r²SCAN on HSE06 geometries predicts that a defect pair of a Zr substitutional on Hf and a C substitutional on O (ZrHf–CO) in baddeleyite-type hafnium oxide (charge +3, spin 1/2, on the O site with 3 Hf at a mean 2.08 Å, about C1 symmetry, nucleus: Hf with 6 O at 2.03 to 2.28 Å and 1 C at 2.45 Å, 2.45 Å from the atom with the most spin) has a Voronoi spin population of the atom of 0.049 electrons.